Computed values

Task: estimate the G0W0 from r2SCAN result for LaBiTe (space group P4/nmm, no. 129) (start: r²SCAN).
Answer: lifetime of holes at 2 eV by G0W0 12.1 fs, inelastic mean free path of holes at 2 eV by G0W0 4.1 nm and inelastic mean free path of electrons at 5 eV by G0W0 0.9 nm